At the harmonic transition-state theory on r2SCAN+rVV10//rev-vdW-DF2 level, the reaction Ir(MeCp)(cod)* → Ir(cyclo[CCH2CH2CHCHCH2CH2CH])(MeCp)* + H* on Ir(111) precovered with 3.7 N per nm² (1.61 nm² cell, cod: 1,5-cyclooctadiene) (remark: the same calculation in rev-vdW-DF2 missed its lab check on clean surfaces' barriers; an adsorbate's ring lies on the surface, and has nearly left its metal) shows a 300 °C reverse rate constant per site at unit coverages, log10(k/s⁻¹) of -8.7.
According to harmonic transition-state theory on optB88-vdW//rev-vdW-DF2, the reaction Mo(CH2CHCH2)Cp(CO)2* + H* → MoCp(CO)2* + CH3CHCH2* on Mo(321) (remark: the same calculation in rev-vdW-DF2 missed its lab check on barriers; the saddle is only one stage's, and another may be higher; the barrier may be far too high, as the path may not begin at the reactant's lowest pose; DFT didn't follow the whole path) has a 300 °C reverse rate constant per site at unit coverages, log10(k/s⁻¹) of -0.6.
At the harmonic transition-state theory on r2SCAN+rVV10//rev-vdW-DF2 level, Rh(hfac)(ads) → Rh(ads) + hfac(ads) on Rh(100) (hfac: hexafluoroacetylacetonate) (remark: the same calculation in rev-vdW-DF2 missed its lab check on barriers) shows a 300 °C reverse rate constant per site at unit coverages, log10(k/s⁻¹) of 9.4.
According to harmonic transition-state theory on optB88-vdW//rev-vdW-DF2, the reaction Si3H8* → SiH3SiH2* + SiH3* on Ru/Si-terminated CsCl-type RuSi(110) precovered with 6.2 CO per nm² (0.97 nm² cell) (remark: the same calculation in rev-vdW-DF2 missed its lab check on clean surfaces' barriers; the barrier may be too high, as the path starts above the reactants' lowest state; the saddle has no imaginary mode on a rigid slab; the surface itself rearranges) has a 300 °C reverse rate constant per site at unit coverages, log10(k/s⁻¹) of -5.3 and a log10(reaction probability per collision from the gas) at 300 °C, site blocking by the layer ignored of -5.4.
According to harmonic transition-state theory on rev-vdW-DF2, the reaction Hf(CH3)2Cp2* → Hf(CH2)(CH3)Cp2* + H* on Hf/N-terminated HfN(100) (remark: this method missed its lab check on barriers; the barrier may be too low, as DFT didn't follow the whole path) has a 300 °C reverse rate constant per site at unit coverages, log10(k/s⁻¹) of -0.6 and a log10 of the reactive sticking probability at 300 °C of -5.1.
According to harmonic transition-state theory on rev-vdW-DF2, the reaction Pt(MeCp)(CH3)2* → Pt(CH3)2* + (MeCp)* on Si-terminated PtSi(011) (axes b < a < c) (remark: this method missed its lab check on barriers; a pose with a barely broken bond is lower) has a 300 °C reverse rate constant per site at unit coverages, log10(k/s⁻¹) of 3.6.
At the harmonic transition-state theory on optB88-vdW//rev-vdW-DF2 level, the elementary reaction Si3H8* → SiH3SiH2SiH2* + H* on the Si-terminated (111) surface of C54-phase TiSi2 at a preadsorbed I coverage of 5.9 nm⁻² (1.36 nm² cell) (remark: the same calculation in rev-vdW-DF2 missed its lab check on clean surfaces' barriers; the surface itself rearranges; an adsorbed state may be short-lived; the layer has a lower arrangement that the search missed; the layer rearranges into a higher form than its reference, and a lower one may exist) shows a 300 °C reverse rate constant per site at unit coverages, log10(k/s⁻¹) of 5.6.
At the harmonic transition-state theory on optB88-vdW//rev-vdW-DF2 level, the reaction MoCl* → Mo* + Cl* on Si-terminated Mo3Si(110) precovered with 5.9 Si per nm² (1.35 nm² cell) (remark: the same calculation in rev-vdW-DF2 missed its lab check on clean surfaces' barriers; the surface itself rearranges; the products may have a lower form, or attract) shows a 300 °C reverse rate constant per site at unit coverages, log10(k/s⁻¹) of 12.9.
According to harmonic transition-state theory on optB88-vdW//rev-vdW-DF2, the reaction Ru(cymene)(chd)* + O* → Ru(cyclo[CH2CHCHCHCHCH])(cymene)* + OH* on Ru(0001) (chd: 1,3-cyclohexadiene, cymene: p-cymene) (remark: the same calculation in rev-vdW-DF2 missed its lab check on barriers; an adsorbate's ring lies on the surface, and has nearly left its metal) has a 300 °C reverse rate constant per site at unit coverages, log10(k/s⁻¹) of -16.5.
According to harmonic transition-state theory on rev-vdW-DF2, the reaction Cu(hfac)* → Cu* + hfac* on Al/Cu-terminated θ-CuAl2(101) (hfac: hexafluoroacetylacetonate) (remark: this method missed its lab check on barriers; the surface itself rearranges; the saddle has no imaginary mode on a rigid slab; the barrier may be far too high, as the path may not begin at the reactant's lowest pose) has a 300 °C reverse rate constant per site at unit coverages, log10(k/s⁻¹) of 8.2.
According to harmonic transition-state theory on rev-vdW-DF2, the reaction NiCp(NO)* → Ni(NO)* + (Cp)* on Ni(111) (remark: this method missed its lab check on barriers; a ligand is bound by another atom than usual; only an estimate, as no saddle converged) has a 300 °C reverse rate constant per site at unit coverages, log10(k/s⁻¹) of 6.5.
At the harmonic transition-state theory on rev-vdW-DF2 level, the step Si3H8* + Br* → SiH3SiH2SiH2* + HBr* on tetragonal MoSi2(110) terminated by Mo/Si (remark: this method missed its lab check on barriers; a bond is so stretched that an adsorbate may be little more than its pieces) shows a 300 °C reverse rate constant per site at unit coverages, log10(k/s⁻¹) of 12.2.
At the harmonic transition-state theory on rev-vdW-DF2 level, the reaction BC* → B* + C* on Al/Co-terminated CoAl(110) (remark: this method missed its lab check on barriers; the saddle has no imaginary mode on a rigid slab) shows a 300 °C reverse rate constant per site at unit coverages, log10(k/s⁻¹) of -0.3.
At the harmonic transition-state theory on rev-vdW-DF2 level, the reaction SiH4* + Cl* → SiH3* + HCl* on Co/Si-terminated CoSi2(110) (remark: this method missed its lab check on barriers; only an estimate, as no saddle converged; a reactant or product has no intact minimum) shows a 300 °C reverse rate constant per site at unit coverages, log10(k/s⁻¹) of 7.9.